Computed values

Crystal	Symmetry	System	Functional	Remark	Result
4H-SiC	P63mc	(Ti_Si + Mg_Si) complex, lowest-energy configuration for each charge state	HSE06	not checked against measurements	lowest principal value of the elastic dipole (positive if it expands the crystal) (charge -2, Fermi level at the valence band top) 14.6 eV; middle principal value of the elastic dipole (positive if it expands the crystal) (charge -2, Fermi level at the valence band top) 19.9 eV; highest principal value of the elastic dipole (positive if it expands the crystal) (charge -2, Fermi level at the valence band top) 23.3 eV
diamond cubic Si	Fd-3m	(N_i + Se_Si) complex, lowest-energy configuration for each charge state	HSE06	-	lowest principal value of the elastic dipole (positive if it expands the crystal) (charge +1, Fermi level at the valence band top) 2.8 eV; middle principal value of the elastic dipole (positive if it expands the crystal) (charge +1, Fermi level at the valence band top) 4.3 eV; highest principal value of the elastic dipole (positive if it expands the crystal) (charge +1, Fermi level at the valence band top) 20.3 eV
rhombohedral LaAlO3	R-3c	Zn_Al, lowest-energy configuration for each charge state	DD-r2SCAN	rough, as the host's stress is far from linear; the supercell may bias an open shell's anisotropy; not checked against measurements	lowest principal value of the elastic dipole (positive if it expands the crystal) (charge +1, Fermi level at the valence band top) 4.1 eV; middle principal value of the elastic dipole (positive if it expands the crystal) (charge +1, Fermi level at the valence band top) 10.4 eV; highest principal value of the elastic dipole (positive if it expands the crystal) (charge +1, Fermi level at the valence band top) 13.6 eV
α-quartz SiO2	P3221	C on O's site next to S on O's site, in its lowest form at each charge	HSE06	the supercell may bias an open shell's anisotropy; not checked against measurements	lowest principal value of the elastic dipole (positive if it expands the crystal) (charge +1, Fermi level at the valence band top) -6.5 eV; middle principal value of the elastic dipole (positive if it expands the crystal) (charge +1, Fermi level at the valence band top) 1.4 eV; highest principal value of the elastic dipole (positive if it expands the crystal) (charge +1, Fermi level at the valence band top) 5.3 eV
zincblende GaAs	-	(Sn_Ga + S_As) complex, lowest-energy configuration for each charge state	r2SCAN	-	lowest principal value of the elastic dipole (positive if it expands the crystal) (charge 0) 1.4 eV; middle principal value of the elastic dipole (positive if it expands the crystal) (charge 0) 1.4 eV; highest principal value of the elastic dipole (positive if it expands the crystal) (charge 0) 13.4 eV
cubic Y2O3	-	(N_O + Ge_Y) complex, lowest-energy configuration for each charge state	DD-r2SCAN	not checked against measurements	lowest principal value of the elastic dipole (positive if it expands the crystal) (charge -2, Fermi level at the valence band top) 8.0 eV; middle principal value of the elastic dipole (positive if it expands the crystal) (charge -2, Fermi level at the valence band top) 9.9 eV; highest principal value of the elastic dipole (positive if it expands the crystal) (charge -2, Fermi level at the valence band top) 14.8 eV
α-GaN	-	(V_N + S_N) complex, lowest-energy configuration for each charge state	r2SCAN	not checked against measurements	lowest principal value of the elastic dipole (positive if it expands the crystal) (charge +1, Fermi level at the valence band top) 9.5 eV; middle principal value of the elastic dipole (positive if it expands the crystal) (charge +1, Fermi level at the valence band top) 12.0 eV; highest principal value of the elastic dipole (positive if it expands the crystal) (charge +1, Fermi level at the valence band top) 19.6 eV
α-Al2O3	R-3c	Cl on O's site next to a vacancy of Al, in its lowest form at each charge	HSE06	the spin is unsure; not checked against measurements	lowest principal value of the elastic dipole (positive if it expands the crystal) (charge 0) 7.0 eV; middle principal value of the elastic dipole (positive if it expands the crystal) (charge 0) 7.7 eV; highest principal value of the elastic dipole (positive if it expands the crystal) (charge 0) 27.5 eV
HfZrO4	Pc	N on O's site next to Y on Zr's site, an ordered alloy, in its lowest form at each charge	HSE06	not checked against measurements	lowest principal value of the elastic dipole (positive if it expands the crystal) (charge +2, Fermi level at the valence band top) 10.2 eV; middle principal value of the elastic dipole (positive if it expands the crystal) (charge +2, Fermi level at the valence band top) 18.1 eV; highest principal value of the elastic dipole (positive if it expands the crystal) (charge +2, Fermi level at the valence band top) 20.1 eV
hafnon (HfSiO4)	-	(V_O + Y_Hf) complex, lowest-energy configuration for each charge state	HSE06	the pair may not be bound; the supercell may bias an open shell's anisotropy; not checked against measurements	lowest principal value of the elastic dipole (positive if it expands the crystal) (charge -2, Fermi level at the valence band top) 4.8 eV; middle principal value of the elastic dipole (positive if it expands the crystal) (charge -2, Fermi level at the valence band top) 12.1 eV; highest principal value of the elastic dipole (positive if it expands the crystal) (charge -2, Fermi level at the valence band top) 15.7 eV
2H-AlN	-	(Mg_Al + Hf_Al) complex, lowest-energy configuration for each charge state	HSEsol	not checked against measurements	lowest principal value of the elastic dipole (positive if it expands the crystal) (charge +1, Fermi level at the valence band top) 15.4 eV; middle principal value of the elastic dipole (positive if it expands the crystal) (charge +1, Fermi level at the valence band top) 18.0 eV; highest principal value of the elastic dipole (positive if it expands the crystal) (charge +1, Fermi level at the valence band top) 18.2 eV
baddeleyite (ZrO2)	-	(Sr_Zr + Nb_Zr) complex, lowest-energy configuration for each charge state	r2SCAN	the pair may not be bound; the supercell may bias an open shell's anisotropy; not checked against measurements	lowest principal value of the elastic dipole (positive if it expands the crystal) (charge -3, Fermi level at the valence band top) 11.9 eV; middle principal value of the elastic dipole (positive if it expands the crystal) (charge -3, Fermi level at the valence band top) 17.2 eV; highest principal value of the elastic dipole (positive if it expands the crystal) (charge -3, Fermi level at the valence band top) 28.4 eV